{"compound": "NiAu2Zn", "space_group": "P4mm", "method": "PET-OMat-S (machine-learned potential)", "Hill shear modulus [GPa]": 23.42, "E_VRH [GPa]": 66.41, "elastic tensor component C11 [GPa]": 153.5, "elastic tensor component C12 [GPa]": 121.0, "elastic tensor component C13 [GPa]": 130.9, "elastic tensor component C33 [GPa]": 139.0}
{"compound": "WMoS2Te2", "space_group": "R3m", "system": "Br substituting for S (next to 3 Mo), 1 in 8", "method": "PET-OMat-S (machine-learned potential)", "remark": "doubtful: it includes the strain energy of another functional's geometry", "substitution energy E_sub [eV]": 0.74}
{"compound": "BaAg2", "space_group": "P6/mmm", "system": "(11-20) surface, 12.0 Å thick layer", "method": "mBEEF", "D(E) averaged from about 0.2 eV below to about 0.2 eV above E_F [states/eV per atom]": 0.360}
{"compound": "Ca3N", "space_group": "P63/mcm", "system": "neutral N vacancy (VN), 24-atom host supercell, Ca-rich regime", "method": "PET-MAD-S 1.6 (machine-learned potential)", "formation energy E_f [eV]": 0.02}
{"compound": "HgZn4Te5", "space_group": "I-4m2", "system": "(100) surface, 8.7 Å film", "method": "WC", "ionisation energy [eV]": 5.10}
{"compound": "Pb2SeTe", "space_group": "C2/m", "method": "r²SCAN", "remark": "doubtful: the cells may differ in a second way, such as a distortion that only some of them made, so their differences needn't come from the stated change", "lattice parameter along the a axis [Å]": 7.778, "b lattice parameter [Å]": 13.53, "c [Å]": 7.813}
{"compound": "SnGe4Te5", "space_group": "Cm", "method": "PBEsol", "lattice parameter along the a axis [Å]": 7.419, "b lattice parameter [Å]": 4.206, "c [Å]": 17.43, "density [g/cm3]": 6.449, "⟨d_NN⟩ [Å]": 2.859, "β (conventional cell) [degrees]": 97.42}
{"compound": "CeAgCd2", "space_group": "Fm-3m", "system": "(110) surface, 5.0 Å thick layer", "method": "r2SCAN+SOC", "calculated bandgap energy [eV]": 0.00}
{"compound": "GaB4As5", "space_group": "Cm", "system": "Si substitutional on Ga (SiGa), site fraction 1/5", "method": "PBEsol+D3(BJ)", "calculated maximum gap around the Fermi energy [eV]": 0.373, "calculated occupied-unoccupied gap [eV]": 0.000}
{"compound": "Ga4NP2As", "space_group": "P-4m2", "system": "Se substituting for As, 1 in 4", "method": "r2SCAN+D4", "calculated maximum gap around the Fermi energy [eV]": 0.653, "calculated occupied-unoccupied gap [eV]": 0.000}
{"compound": "MgHOF", "space_group": "Pnma", "system": "P substitutional on O (PO), site fraction 1/8", "method": "SevenNet-l3i5+D3(BJ) (machine-learned potential)", "substitution energy E_sub [eV]": 6.77}
{"compound": "Hf2Sn", "space_group": "I4/mmm", "system": "(001) surface, 14.4 Å thick layer", "method": "PBEsol", "D(E) averaged from about 0.2 eV below to about 0.2 eV above E_F [states/eV per atom]": 1.180}
{"compound": "Ag3NO3Se", "space_group": "R3c", "method": "RS-DDH", "calculated maximum gap around the Fermi energy [eV]": 2.166, "calculated occupied-unoccupied gap [eV]": 2.166}
{"compound": "Ca2CdSb2", "space_group": "Pnma", "system": "(010) surface, 9.2 Å thick layer", "method": "r²SCAN", "surface formation energy [J m⁻²]": 0.81}
{"compound": "La3Rh7Au2", "space_group": "C2/m", "system": "neutral Rh vacancy (VRh) (6-fold site), 36-atom supercell", "method": "PBEsol", "D(E) averaged from about 0.4 eV below to about 0.4 eV above E_F [states/eV per atom]": 0.804}
{"compound": "romarchite (SnO)", "system": "Mo substitutional on Sn (MoSn), site fraction 1/16", "method": "HSE12", "net spin magnetic moment per cell [Bohr magnetons]": 4}
{"compound": "RbKZnGe", "space_group": "Amm2", "system": "neutral K interstitial (K_i), 32-atom supercell", "method": "r²SCAN", "max. displacement of host atoms [Å]": 1.849}
{"compound": "Sb4In2Se3S5Cl2", "space_group": "P1", "method": "DSH", "calculated bandgap energy [eV]": 1.59}
{"compound": "MgAg2GeTe4", "space_group": "I-42m", "system": "neutral Mg on the Ge site (MgGe), 32 atoms per supercell, pure elements as reference", "method": "PBEsol", "formation energy E_f [eV]": -0.65}
{"compound": "VPtSSe3", "space_group": "Cm", "system": "sheet, 2 layers", "method": "HSE12s", "net magnetic moment μ [Bohr magnetons per atom]": 0.17}
{"compound": "ZrTi2H4", "space_group": "Fd-3m", "system": "W substitutional on Ti (WTi), site fraction 1/16", "method": "vdW-DF3-opt1", "calculated occupied-unoccupied gap [eV]": 0.000}
{"compound": "BaZn2Sb2", "space_group": "P-3m1", "method": "MACE-MPA-0 (machine-learned potential)", "V/N [Å3/atom]": 29.7}
{"compound": "Ag9Cu3Sn4", "space_group": "Pm", "system": "Pb substitutional on Sn (PbSn) (site 4 of 4), site fraction 1/8", "method": "optB88-vdW", "remark": "doubtful: it includes the strain energy of another functional's geometry", "substitution energy E_sub [eV]": 0.32}
{"compound": "BiAs3Se6", "space_group": "P21/m", "method": "PBEsol", "shortest interatomic contact [Å]": 2.437}
{"compound": "FeCo3Ga4", "space_group": "P4/mmm", "method": "r2SCAN+SOC", "D(E) averaged from about 0.4 eV below to about 0.4 eV above E_F [states/eV per atom]": 0.517, "maximum local spin moment [Bohr magnetons]": 2.621, "maximum absolute site-resolved orbital moment m_orb [Bohr magnetons]": 0.067}
{"compound": "Co2AlSi2", "space_group": "P-3m1", "system": "Sb substituting for Co, 1 in 12", "method": "r²SCAN", "substitution energy E_sub [eV]": 5.16}
{"compound": "SrTeO4", "space_group": "C2/c", "method": "HSE06", "calculated bandgap energy [eV]": 3.15}
{"compound": "Ca2SnO4", "space_group": "Pbam", "system": "(100) surface, 5.7 Å film", "method": "SG4", "remark": "doubtful: it includes the strain energy of another functional's geometry", "surface formation energy [J m⁻²]": 1.57}
{"compound": "Cs2SrSn2Se4", "space_group": "C2/m", "method": "PET-MAD-S 1.6 (machine-learned potential)", "Hill shear modulus [GPa]": 9.31, "E_VRH [GPa]": 24.20, "ν_VRH": 0.299, "longitudinal acoustic velocity (polycrystalline average) [km s⁻¹]": 2.625, "polycrystalline shear wave velocity [km s⁻¹]": 1.405, "θ_D from the mean sound velocity [K]": 142.2}
{"compound": "LiIrPb2O6", "space_group": "R3", "system": "Bi substitutional on Pb (BiPb) (site 2 of 2), site fraction 1/8", "method": "PBEsol", "D(E) averaged from about 0.4 eV below to about 0.4 eV above E_F [states/eV per atom]": 0.390}
{"compound": "HfSbTe4", "space_group": "C2/m", "system": "freestanding sheet, 1L nanosheet", "method": "HSE06+D3(BJ)", "remark": "doubtful: it includes the strain energy of another functional's geometry", "E_f [eV per atom]": -0.28}
{"compound": "YLuN2", "space_group": "P-3m1", "method": "SG4", "E_f [eV per atom]": -1.80}